DFT results

rVV10 predicts that a P dopant on a Se site (site 2 of 6) in ordered In₁.₅Al₀.₅Se₃ (Cm, #8) (1 out of 18) has a net magnetic moment of the simulation cell (spin only) of 1 Bohr magnetons and a largest local magnetic moment (spin contribution) of 0.465 Bohr magnetons. HSE03 predicts that the (101) surface of Ru4FeGa5 (P4/mmm) (11.7 Å film) has a density of states within about 0.2 eV of the Fermi energy of 0.374 states/eV per atom, a degree of spin polarisation around E_F of -12.60 % and a largest local magnetic moment (spin contribution) of 3.015 Bohr magnetons.